DFT results

## cubic Al (100)/rhombohedral Ca2AsI (10-14) interface
r2SCAN+rVV10 results
d_min (film–substrate): 2.77 angstrom
interface dipole (ID): 1.40 eV

## orthorhombic Ni3B (011)/orthorhombic Sr2Si (001) interface
r2SCAN+rVV10 results
d_min (film–substrate): 2.23 angstrom
interface dipole (ID): 2.53 eV

## tetragonal Mo5Si3 (100)/cubic ZnAl2S4 (100) interface
r2SCAN+rVV10 results
d_min (film–substrate): 2.37 angstrom

## cubic TmAu (110)/tetragonal ZrO2 (001) interface
r2SCAN+rVV10 results
d_min (film–substrate): 2.14 angstrom
interface dipole (ID): -0.39 eV

## orthorhombic Ni3B (011)/orthorhombic ZrO2 (100) interface
r2SCAN+rVV10 results
d_min (film–substrate): 1.90 angstrom
interface dipole (ID): 0.25 eV

## cubic NbN (100)/tetragonal Si3Ge (112) [diamond structure (110)] interface
r2SCAN+rVV10 results
d_min (film–substrate): 2.61 angstrom
interface dipole (ID): -2.06 eV

## P6/mmm CoSn(0001) on P4/nmm SmSF(001)
r2SCAN+rVV10 results
d_min (film–substrate): 2.12 angstrom
interface dipole (ID): -0.30 eV

## cubic NiSi2 (110)/cubic BP (110) interface
r2SCAN+rVV10 results
d_min (film–substrate): 2.02 angstrom
interface dipole (ID): -0.48 eV

## monoclinic Pd5B2 (100)/cubic GaAs (110) interface
r2SCAN+rVV10 results
d_min (film–substrate): 2.39 angstrom
interface dipole (ID): -0.14 eV

## hexagonal NbN (10-10)/orthorhombic Si2N2O (010) interface
r2SCAN+rVV10 results
d_min (film–substrate): 1.79 angstrom
interface dipole (ID): -0.69 eV

## Fm-3m Co2MnGe(111) on R-3m Ge4As2Te7(0001)
r2SCAN+rVV10 results
d_min (film–substrate): 2.54 angstrom
interface dipole (ID): -0.05 eV

## orthorhombic NiGe (101)/cubic Bi2Sn2O7 (110) interface
r2SCAN+rVV10 results
d_min (film–substrate): 1.80 angstrom
interface dipole (ID): 0.01 eV